DFT results

| Formula | System | Theory | Remark | ε(0/−2) − Ev [eV] |
|---|---|---|---|---|
| interstitial O in amorphous In-Ga oxide (In:Ga = 3:1) | at a site where it rests at charge 0 as a peroxide ion, with O bonded to In at 2.13 Å, In at 2.32 Å, In at 2.38 Å, and O bonded to In at 2.14 Å, In at 2.15 Å | HSE06 hybrid DFT | a learned potential made the glass; not checked against measurements, and a related check on crystals missed; one site in one model; includes a lasting rearrangement of the glass | 1.40 |